First-principles data

Crystal  System  Method  Remark  Result
non-crystalline In–Ga–Zn oxide with [In]:[Ga]:[Zn] = 2:1:1  In atom (bonded to 4 O; 3.13 Å from the defect) at an O vacancy (charge +2; the missing O was bonded to 2 In and 1 Zn; nearest metals In at 2.2 Å, Zn at 2.4 Å, In at 2.4 Å, In at 3.1 Å and Zn at 3.2 Å)  LAK on r2SCAN geometries  such values missed their lab check, which had only other elements; a learned potential made the glass  ¹¹⁵In quadrupole coupling C_Q (eQV_zz/h) -194 MHz
AlH3(N(CH3)3) adsorbed on Ir(111) precovered with 11.6 F per nm²  1.03 nm² cell  r2SCAN+rVV10//rev-vdW-DF2  the same calculation in rev-vdW-DF2 missed its lab check on clean surfaces; it may split as it lands  chemisorption or physisorption energy (negative if bound) -7.57 eV
surface-hydroxylated (0001) α-Al2O3 (areal density of bridging OH = 15.3 nm⁻²)  C atom (bonded to 3 H and C; one of 3 alike) of intact adsorbed GaEt3, at a coverage of 0.73/nm²  r2SCAN on r2SCAN+rVV10 geometries  -  Bader effective charge of carbon in the ground state 0.01 e; C Bader charge (core-hole state, incl. hole charge) -1.08 e; core-hole-induced increase in the adsorbate's Bader electron count (overestimates CT) 0.07; spread of the C 1s initial-state shifts across like atoms (highest minus lowest) 0.05 eV
isolated Sr⁰–Ta⁰ atom pair  lowest electronic state found, head-on collision, vs. center-of-mass energy  scalar-relativistic PBE0  not checked against measurements  distance of closest approach at 300 eV 0.937 Å; distance of closest approach at 1000 eV 0.692 Å; distance of closest approach at 3000 eV 0.511 Å
adsorbate-free amorphous HfO2  ligand transfer O* + SO2Cl2 → O-SO2Cl* + Cl*, which hands Cl to a top Hf atom (originally bonded to 5 O), in-plane supercell area: 1.19 nm2  HSE06-D3(BJ)//r2SCAN+rVV10  not checked against measurements; one patch of a glass that a learned potential made  activation energy from the adsorbed state 0.47 eV; ETS − E_separated reactants -0.65 eV; reverse activation energy 2.66 eV; largest cumulative energy rise between any state and a later one on the reaction pathway 0.52 eV
the gas-phase silylation Pt(MeCp)(CH3)3 + SiH2Cl2 → Pt(SiHCl2)(MeCp)(CH3)2 + CH4  -  PW6B95-D3(BJ) on a saddle from the learned potential OrbMol-v2  not checked against measurements; DFT didn't confirm this saddle  TS electronic energy relative to the isolated reactants (singlet surface, step 1 of 2) 118.6 kJ mol⁻¹
hydroxylated anatase TiO2(001), with 4.7 terminal OH per nm²  reaction O-H* + SiMe3(NMe2) → O-SiMe3* + HNMe2 (first ligand exchange), 1.28 nm² cell  RPBE//r2SCAN+rVV10  not checked against measurements  E(separated products) − E(separated reactants) -0.67 eV; reaction energy excluding product desorption (separated reactants to adsorbed products) -0.57 eV; ΔE_des of the gaseous product -0.10 eV
F interstitial at the coincidence-site-lattice interface between tetragonal MoSi2(110) and Ti-terminated TiN(111)  interfacial solute density of one atom per 0.71 nm², 4:9 surface cells in coincidence at 0.1°, TiN side strained by 0.9% and 0.6%  r²SCAN  not checked against measurements; an idealized interface, with no sites tried inside the TiN; the conductor would break within itself first  energy to move a solute from an interstitial site in bulk MoSi2 to the TiN fracture surface (negative if bound) -8.02 eV